When Sc2CuSe in Cmcm is calculated with r2SCAN meta-GGA, the K0 is 90 GPa.